| formula | space group | system | functional | remark | result |
|---|---|---|---|---|---|
| monoclinic ZrO2 | - | Fe-on-Zr substitution, spin state with total moment 5 μB for defect charge -1 and 4 μB for defect charge -2 | HSE06 | such energies were too low in their lab check | vertical emission energy for radiative electron capture at charge state -1 0.92 eV; vertical photoionization energy for electron emission from charge state -2 2.79 eV |
| wurtzite BeO | P63mc | Li on Be's site, net spin 1 μB at charge 0 and 0 μB at charge -1 | HSE06 | such energies were too low in their lab check | vertical emission energy for radiative electron capture at charge state 0 7.21 eV; vertical valence-band-to-defect transition energy, initial charge 0 2.35 eV |
| anatase TiO2 | I4_1/amd, No. 141 | Mn-on-Ti substitution, spin state with total moment 2 μB for defect charge +1 and 3 μB for defect charge 0 | HISS | the same atoms are lower as another defect; the spin is unsure; may be a broken-symmetry spin state; such values missed their lab check | vertical emission energy for radiative electron capture at charge state +1 1.67 eV |
| monoclinic Ga2O3 | - | pair made of the Ga vacancy and a N-on-O substitution, CN(Ga site) = 4 O at 1.84 Å on average, CN(O site) = 3 Ga at 1.87 Å on average, total moment 1 μ_B in the -1 charge state and 0 μ_B in the -2 charge state, using the metastable structure of the -2 charge state | HISS | one charge is never the lowest (negative U); the host also self-traps holes; such values missed their lab check | vertical emission energy for recombination of a valence band hole with the defect in charge state -2 2.64 eV |
| monoclinic HfO2 | - | pair made of the O vacancy and an Y-on-Hf substitution, 3-fold Hf-coordinated O site, mean distance 2.08 Å, total magnetic moment 0 μB for q = +1 and 1 μB for q = 0, metastable configuration for q = 0 | HSE06 | the host also self-traps holes; such energies were too low in their lab check | vertical emission energy for recombination of a valence band hole with the defect in charge state 0 2.63 eV; vertical valence-band-to-defect transition energy, initial charge +1 5.24 eV |
| c-Si | - | pair made of a substitutional Se dopant and a substitutional Pt dopant, spin state with total moment 0 μB for defect charge +2 and 1 μB for defect charge +1 | r2SCAN | such energies were too low in their lab check | vertical emission energy for radiative electron capture at charge state +2 0.57 eV; vertical photoionization energy for electron emission from charge state +1 0.76 eV; vertical valence-band-to-defect transition energy, initial charge +2 0.20 eV |
| ordered Hf0.5Zr0.5O2 | Pc, No. 7 | pair made of the O vacancy and a Sc-on-Hf substitution, at an O site coordinated by 2 Hf and 1 Zr (mean distance 2.11 Å), magnetic moment 0 μB in charge state +1 and 1 μB in charge state 0 | HSE06 | the host also self-traps holes; such energies were too low in their lab check | vertical emission energy for recombination of a valence band hole with the defect in charge state 0 2.95 eV; vertical valence-band-to-defect transition energy, initial charge +1 5.16 eV |
| cubic diamond (C) | - | substitutional Pt dopant, μ_tot(q = 0) = 0 μB, μ_tot(q = -1) = 1 μB, q = -1 in a metastable atomic configuration | DD-r²SCAN | the spin is unsure; such values missed their lab check | vertical emission energy for radiative electron capture at charge state 0 1.34 eV; vertical photoionization energy for electron emission from charge state -1 1.66 eV; vertical emission energy for recombination of a valence band hole with the defect in charge state -1 3.92 eV; vertical valence-band-to-defect transition energy, initial charge 0 4.24 eV |
| 4H-SiC | - | pair made of the C vacancy and a F-on-C substitution, C(k) and C(k) sites, total magnetization 1 μ_B (q = 0) and 0 μ_B (q = -1) | HSE06 | such energies were too low in their lab check | vertical emission energy for radiative electron capture at charge state 0 0.33 eV; vertical photoionization energy for electron emission from charge state -1 1.57 eV; vertical emission energy for recombination of a valence band hole with the defect in charge state -1 1.57 eV; vertical valence-band-to-defect transition energy, initial charge 0 2.81 eV |
| InGaZnO4 | P2/m, No. 10 | pair made of the In vacancy and a Si-on-Ga substitution, ordered cation arrangement, at the In site with 6 O nearest neighbours, mean distance 2.19 Å, net magnetization 2 μB in charge state 0 and 1 μB in charge state -1 | DD-r²SCAN | one charge is never the lowest (negative U); the same atoms are lower as another defect; such values missed their lab check | vertical emission energy for radiative electron capture at charge state 0 1.10 eV; vertical photoionization energy for electron emission from charge state -1 3.56 eV; vertical emission energy for recombination of a valence band hole with the defect in charge state -1 0.52 eV; vertical valence-band-to-defect transition energy, initial charge 0 2.99 eV |
| hexagonal La2O3 | P-3m1 | C on O's site, net spin 1 μB at charge +3 and 2 μB at charge +2, in a metastable form at charge +3 | HSE06 | one charge is never the lowest (negative U); the host also self-traps holes; such energies were too low in their lab check | vertical emission energy for recombination of a valence band hole with the defect in charge state +2 0.80 eV; vertical valence-band-to-defect transition energy, initial charge +3 3.16 eV |
| cubic In2O3 | - | Re-on-In substitution, In site, CN = 6 (O), d_avg = 2.19 Å, M = 0 μB (q = +4), 1 μB (q = +3) | HSE06 | such energies were too low in their lab check | vertical emission energy for radiative electron capture at charge state +4 1.11 eV |
| α-GaN | - | pair made of the Ga vacancy and an O-on-N substitution, spin state with total moment 1 μB for defect charge -1 and 0 μB for defect charge -2 | HISS | such values missed their lab check | vertical emission energy for radiative electron capture at charge state -1 1.03 eV; vertical photoionization energy for electron emission from charge state -2 2.49 eV; vertical emission energy for recombination of a valence band hole with the defect in charge state -2 1.57 eV; vertical valence-band-to-defect transition energy, initial charge -1 3.03 eV |
| wurtzite AlN | P6_3mc, No. 186 | Au-on-Al substitution, spin state with total moment 2 μB for defect charge +2 and 3 μB for defect charge +1 | r2SCAN | one charge would lose its carrier to a band; such energies were too low in their lab check | vertical emission energy for radiative electron capture at charge state +2 4.63 eV; vertical valence-band-to-defect transition energy, initial charge +2 0.28 eV |
| β-Si3N4 | - | interstitial Ta, spin state with total moment 2 μB for defect charge +3 and 3 μB for defect charge +2 | HISS | such values missed their lab check | vertical emission energy for radiative electron capture at charge state +3 4.99 eV; vertical photoionization energy for electron emission from charge state +2 5.98 eV; vertical emission energy for recombination of a valence band hole with the defect in charge state +2 0.64 eV; vertical valence-band-to-defect transition energy, initial charge +3 1.64 eV |
| cassiterite (SnO2) | - | Y-on-Sn substitution, spin state with total moment 1 μB for defect charge 0 and 0 μB for defect charge -1 | DD-r²SCAN | such values missed their lab check | vertical emission energy for radiative electron capture at charge state 0 1.42 eV; vertical valence-band-to-defect transition energy, initial charge 0 2.57 eV |
| tetragonal SrTiO3 | I4/mcm | Al on Ti's site, net spin 1 μB at charge 0 and 0 μB at charge -1 | DD-r²SCAN | one charge is never the lowest (negative U); depends on the cell's size; may include a distortion of the host itself; such values missed their lab check | vertical emission energy for radiative electron capture at charge state 0 1.96 eV; vertical valence-band-to-defect transition energy, initial charge 0 1.79 eV |
| cubic Y2O3 | - | vanadium-on-Y substitution, Y site, CN = 6 (O), d_avg = 2.28 Å, M = 0 μB (q = +2), 1 μB (q = +1) | HSE06 | the host also self-traps holes; such energies were too low in their lab check | vertical emission energy for recombination of a valence band hole with the defect in charge state +1 0.70 eV; vertical valence-band-to-defect transition energy, initial charge +2 3.42 eV |
| wurtzite ZnO | - | Pb-on-Zn substitution, spin state with total moment 0 μB for defect charge +2 and 1 μB for defect charge +1 | r2SCAN | such energies were too low in their lab check | vertical emission energy for radiative electron capture at charge state +2 0.43 eV; vertical valence-band-to-defect transition energy, initial charge +2 0.83 eV |
| zinc-blende InP | F-43m | Nb on In's site, net spin 1 μB at charge +1 and 2 μB at charge 0 | r2SCAN | such energies were too low in their lab check | vertical emission energy for radiative electron capture at charge state +1 0.45 eV; vertical photoionization energy for electron emission from charge state 0 0.69 eV; vertical emission energy for recombination of a valence band hole with the defect in charge state 0 0.34 eV; vertical valence-band-to-defect transition energy, initial charge +1 0.58 eV |
| α-Al2O3 | R-3c | Ge on Al's site next to a vacancy of O, net spin 0 μB at charge +3 and 1 μB at charge +2, in a metastable form at charge +2 | HISS | one charge is never the lowest (negative U); the pair isn't bound at some charges; such values missed their lab check | vertical emission energy for radiative electron capture at charge state +3 4.19 eV; vertical photoionization energy for electron emission from charge state +2 7.63 eV; vertical emission energy for recombination of a valence band hole with the defect in charge state +2 1.81 eV; vertical valence-band-to-defect transition energy, initial charge +3 5.25 eV |
| CuAu-I ordered InGaAs2 | P-4m2 | As on Ga's site, net spin 0 μB at charge +2 and 1 μB at charge +1 | r2SCAN | such energies were too low in their lab check | vertical emission energy for radiative electron capture at charge state +2 0.13 eV; vertical valence-band-to-defect transition energy, initial charge +2 0.17 eV |
| zinc-blende GaSb | - | Cr-on-Ga substitution, spin state with total moment 3 μB for defect charge 0 and 4 μB for defect charge -1 | HSE06 | may be a broken-symmetry spin state; such energies were too low in their lab check | vertical emission energy for radiative electron capture at charge state 0 0.44 eV; vertical photoionization energy for electron emission from charge state -1 0.62 eV; vertical emission energy for recombination of a valence band hole with the defect in charge state -1 0.15 eV; vertical valence-band-to-defect transition energy, initial charge 0 0.32 eV |
| B1 MgO | - | Au-on-Mg substitution, spin state with total moment 1 μB for defect charge 0 and 0 μB for defect charge -1 | HSE06 | such energies were too low in their lab check | vertical emission energy for radiative electron capture at charge state 0 1.69 eV; vertical photoionization energy for electron emission from charge state -1 4.44 eV; vertical emission energy for recombination of a valence band hole with the defect in charge state -1 2.10 eV; vertical valence-band-to-defect transition energy, initial charge 0 4.84 eV |
| zinc-blende ZnS | F-43m, No. 216 | vanadium-on-Zn substitution, spin state with total moment 2 μB for defect charge +1 and 3 μB for defect charge 0 | DD-r²SCAN | such values missed their lab check | vertical emission energy for radiative electron capture at charge state +1 1.52 eV; vertical photoionization energy for electron emission from charge state 0 2.56 eV; vertical emission energy for recombination of a valence band hole with the defect in charge state 0 1.38 eV; vertical valence-band-to-defect transition energy, initial charge +1 2.42 eV |
| zircon-type HfSiO4 | - | N-on-O substitution, μ_tot(q = +2) = 1 μB, μ_tot(q = +1) = 0 μB, q = +2 in a metastable atomic configuration | DD-r²SCAN | one charge is never the lowest (negative U); the same atoms are lower as another defect; the spin is unsure; such values missed their lab check | vertical emission energy for radiative electron capture at charge state +2 5.29 eV; vertical photoionization energy for electron emission from charge state +1 8.33 eV; vertical emission energy for recombination of a valence band hole with the defect in charge state +1 0.26 eV; vertical valence-band-to-defect transition energy, initial charge +2 3.30 eV |
| rhombohedral LaAlO3 | R-3c | Ca on La's site, net spin 1 μB at charge 0 and 0 μB at charge -1 | HSE06 | such energies were too low in their lab check | vertical emission energy for radiative electron capture at charge state 0 4.07 eV; vertical valence-band-to-defect transition energy, initial charge 0 1.39 eV |